Calculated properties

Calculations on hexagonal PtTe (P6̄m2) with PBEsol yield a bulk resistivity × MFP, basal plane of 17.90 10⁻¹⁶ Ω m² and a ρλ figure of merit for c-axis transport of 6.767 10⁻¹⁶ Ω m².

Calculations on NbW (Pm-3m) with PBEsol yield an atomic volume of 16.5 Å^3/atom.